DFT results

Calculations on S(As)⁰ (site 1 of 2) in Sc6As3PS2 (No. 12) (36-atom cell, from the pure elements) with DFT (PBEsol) yield an E_form of -1.25 eV.
With HSE06+D3(BJ), we obtain for Pt4HfS4Se6 (No. 12) a computed band gap of 0.79 eV.
With DFT-LDA, we obtain for In2Ti4C (No. 141) a near-Fermi-level density of states (DOS, window half-width ≈ 0.4 eV) of 0.799 states/eV per atom.
Calculations on the (110) face of ordered CaS0.8Se0.2 (No. 12) (7.6 Å film) with DFT (PBEsol) yield a surface energy of 1.11 J/m2.
With DFT (r2SCAN), we obtain for Ga3B15P16O2 (No. 143) (far pair) a shortest O–O distance of 6.235 Å.
With HSEsol, we obtain for a neutral O interstitial in Zr5Ti3N4 (Pmm2) (36-atom cell) a near-Fermi-level density of states (DOS, window half-width ≈ 0.4 eV) of 0.359 states/eV per atom.
Calculations on Vac(Al)⁰ (site 1 of 3) in Al5Ru6P (No. 71) (24-atom cell) with DFT (r2SCAN) yield a near-Fermi-level density of states (DOS, window half-width ≈ 0.4 eV) of 0.693 states/eV per atom.
Calculations on InSbS4 (No. 10) with r2SCAN+rVV10 yield a computed Eg (direct) of 0.945 eV.